{"formula": "Hf3Ca8GeO16", "sg": "P2_1/m, monoclinic", "case": "(11-1) facet", "xc": "DFT-r2SCAN", "surface energy [J/m2]": 1.03}